- an α-In2Se3-type monolayer of AlInTe3 (Te-Al-Te-In-Te from the bottom), the polar form is the one with its fourfold metal below, in a form with the polarity reversed, on its own relaxed lattice: DFT-PBEsol (remark: not checked against measurements; the gap closes away from the polar form, so it's sensitive to the k-mesh) relative energy with respect to the polar structure -87.77 meV per 5-atom cell
- single-layer α-In₂Se₃-structured In₂Se₂Te with atomic planes Se/In/Se/In/Te from the bottom up, reference: polar form with bottom tetrahedral metal, reversed-polarization form at its own equilibrium lattice constant: DFT (LDA) (remark: not checked against measurements; rough, as the gap is nearly or fully closed; the gap closes away from the polar form, so it's sensitive to the k-mesh) relative energy with respect to the polar structure 3.02 meV per 5-atom cell